Sr₅Ga₆O₁₄ (P2₁/c), Li replacing Sr, atomic position 4e: 0.16, 0.09, 0.47
functional: r2SCAN with HSE06 band edges
remark: further charges may be stable
300 K emission peak width (FWHM) for capture of a CBM electron by the 0 charge state: 0.69 eV

anatase TiO₂ (I4₁/amd), Fe at an interstitial site
functional: HSE06
remark: further charges may be stable
300 K emission peak width (FWHM) for capture of a CBM electron by the +4 charge state: 0.75 eV